Calculated properties

TiO2 in non-crystalline form, reaction Ti-O + H2 → Ti-H + H-O of one molecule with one Ti-O bond, reactant complex, one representative bond of original length 1.92 Å between the attacked Ti (bound to 6 O) and the leaving O (bound to 3 Ti, at 97° and 155° to the bond) / r2SCAN+rVV10 (remark: a learned potential made the glass; other bonds change too) / distance from the attacked Ti to the leaving O: 1.97 Å / distance from the attacked Ti to the molecule's attacking H: 2.14 Å / distance from the molecule's attacking H to the transferred H: 0.75 Å / distance from the leaving O to the transferred H: 2.10 Å